Simulation summary

crystal	system	theory	remark	orientationally averaged ε_∞
ZrO₂ (monoclinic, P21/c) with an S anion-site fraction of 1.56%	stress-free, Zr32O63S cell	HSE06 hybrid DFT	not checked against measurements	4.63
HfO₂ in the tetragonal P42/nmc phase with 3.12% calcium and 3.12% molybdenum substitution on the cation sublattice	stress-free, one quasi-random Hf30CaMoO64 cell	DFT-LDA	not checked against measurements	5.27
Pr-doped polar orthorhombic Hf₀.₅Zr₀.₅O₂ (Pca2₁) with Pr on 12.5% of cation sites and charge-compensating vacancies on 3.12% of O sites	stress-free, one quasi-random Hf14Zr14Pr4O62 cell	DFT-LDA	not checked against measurements	5.20
Ba-doped polar orthorhombic Hf₀.₂₅Zr₀.₇₅O₂ (Pca2₁) with Ba on 3.12% of cation sites and charge-compensating vacancies on 1.56% of O sites	stress-free, one quasi-random Zr24Hf7BaO63 cell	r2SCAN+rVV10	not checked against measurements	4.96